Calculated properties

Within hybrid DFT (HSE06), V2CrMo2 (I4mm) is found to have a density of states N(E) averaged over approximately EF ± 0.4 eV of 0.528 states/eV per atom and a maximum zone-centre phonon frequency ω_max of the modelled cell of 334.9 1/cm. tetragonal Pd₂V₃ (I4/mmm, tetragonal) was studied in DFT (PBEsol) (remark: doubtful: it relaxed to a cell whose proportions differ from the given one's by over 8%), where its density of states N(E) averaged over approximately EF ± 0.4 eV equals 0.884 states/eV per atom and its maximum zone-centre phonon frequency ω_max of the modelled cell equals 327.4 1/cm.